* FeC2O4·2H2O in C2/c: r2SCAN+U+rVV10 one-dimensional rms displacement of Fe atoms at 298 K 0.125 Å, one-dimensional rms displacement of H atoms at 298 K 0.183 Å, one-dimensional rms displacement of C atoms at 298 K 0.115 Å, one-dimensional rms displacement of O atoms at 298 K 0.136 Å